{"compound": "pseudobrookite-type Sc₂TiO₅", "method": "r²SCAN", "hole Frohlich coupling": 2.94, "hole polaron binding [meV]": 253, "hole polaron mass [m_e]": 3.0, "mean longitudinal polar phonon [meV]": 83}
{"compound": "Sc₄P₃Se", "space_group": "Cmmm", "method": "r²SCAN", "electron phonon coupling lambda": 0.18, "three lowest branches share of lambda [%]": 10, "superconducting temperature [K]": 0.00, "superconducting temperature anisotropic [K]": 0.00, "Sommerfeld coefficient with phonon enhancement [mJ/(K² mol of formula units)]": 5.0, "states of both spins at Fermi level [per eV per atom]": 0.23}
{"compound": "pyrochlore Tm₂Mn₂O₇", "system": "at a temperature of 600 K", "method": "r2SCAN+U", "frequency below which heat is carried (50%) [cm-1]": 64, "frequency below which heat is carried (90%) [cm-1]": 357}
{"compound": "BaAl4O7", "space_group": "Pnma", "system": "at 300 K", "method": "r²SCAN", "cubic forces at classical thermal displacements percent of harmonic": 15, "four phonon percent of heat carrying phonons scattering": 11, "tunnelling percent of conductivity": 32}
{"compound": "Ba₂YInTe₅", "space_group": "Cmc2₁", "method": "r2SCAN + spin-orbit coupling", "remark": "The undoped crystal's own electrons and holes change the coefficient by 10 μV/K or more up to 10¹⁸ per cm³ at 900 K, and the second set's often at heavier doping and lower temperature too. Those values hang on the gap, and on giving electrons and holes the same relaxation time. r2SCAN usually makes a gap too narrow. HSE06 gives these bands a gap of 1.14 eV", "undoped carriers of each sign (600 K) [per cm³]": 7.9e+15, "undoped carriers of each sign (900 K) [per cm³]": 2.7e+17}
{"compound": "LaGaOSe₂", "space_group": "Pca2₁", "method": "r²SCAN", "elastic constant (C44) [GPa]": 32.8, "elastic constant (C55) [GPa]": 31.1, "elastic constant (C66) [GPa]": 32.7}
{"compound": "alpha-MgCl₂", "method": "r2SCAN+rVV10", "vibrational free energy (50 K) [meV/atom]": 38, "vibrational free energy (100 K) [meV/atom]": 35, "vibrational free energy (200 K) [meV/atom]": 20, "vibrational free energy (298 K) [meV/atom]": -5, "vibrational free energy (600 K) [meV/atom]": -124, "vibrational free energy (1000 K) [meV/atom]": -341}
{"compound": "cubic Laves phase LuIr₂", "method": "PBEsol + spin-orbit coupling", "phonon energy below which half of the resistivity at 77 K lies [meV]": 11}
{"compound": "Ba₂PN₃", "space_group": "P1̄", "system": "hole carriers", "method": "HSE06 + spin-orbit coupling", "Seebeck coefficient at 300 K (doping 1e+18 per cm³) [μV/K]": 623, "Seebeck coefficient at 300 K (doping 1e+19 per cm³) [μV/K]": 426, "Seebeck coefficient at 300 K (doping 1e+20 per cm³) [μV/K]": 243, "Seebeck coefficient at 300 K (doping 1e+21 per cm³) [μV/K]": 108}
{"compound": "Hf3TiO8", "space_group": "P-1", "system": "electrons", "method": "HSE06 + spin-orbit coupling", "remark": "The electrons are so heavy that they may hop rather than move in bands, which the calculation assumes", "Seebeck coefficient at 300 K (doping 1e+18 per cm³) [μV/K]": -765, "Seebeck coefficient at 300 K (doping 1e+19 per cm³) [μV/K]": -566, "Seebeck coefficient at 300 K (doping 1e+20 per cm³) [μV/K]": -368, "Seebeck coefficient at 300 K (doping 1e+21 per cm³) [μV/K]": -169}
{"compound": "MgIn₂TiO₆", "space_group": "R3", "method": "r²SCAN", "strongest Raman line [cm-1]": 262, "strongest Raman line percent of area": 15, "strongest Raman line efficiency [×10⁻⁹ per cm per sr]": 110, "total Raman efficiency [×10⁻⁹ per cm per sr]": 730, "mean electronic permittivity": 4.54}
{"compound": "Mg₂Te₃O₈", "space_group": "C2/c", "method": "r²SCAN", "isochoric specific heat at 298 K [J/(g K)]": 0.441}
{"compound": "AgIrTeO₆", "space_group": "P3̄1c", "method": "r²SCAN", "volume [Å³/atom]": 12.9}
{"compound": "Rb2Sn2O3", "space_group": "R-3m", "method": "r2SCAN + spin-orbit coupling", "undoped carriers of each sign (600 K) [per cm³]": 6.5e+13, "undoped carriers of each sign (900 K) [per cm³]": 8.6e+15}
{"compound": "Y2SnTe4", "space_group": "C2/m", "system": "at 300 K", "method": "r2SCAN+rVV10", "frequency below which heat is carried (50%) [cm-1]": 30, "frequency below which heat is carried (90%) [cm-1]": 92}
{"compound": "LaIn₂Ge", "space_group": "P4mm", "method": "r²SCAN", "plasma energy [eV]": 3.7, "root mean square Fermi speed [×10⁶ m/s]": 0.68, "states of both spins at Fermi level [per eV per atom]": 0.30, "electron phonon coupling lambda": 0.35, "transport electron phonon coupling": 0.34, "phonon energy below which half of the transport coupling lies [meV]": 12}